{"compound": "orthorhombic ZrFe2SrO6(110) slab", "space_group": "#31", "system": "8.8 Å film", "method": "GGA-PBEsol", "remark": "not the ground state", "net magnetic moment μ [μ_B/atom]": 0.80}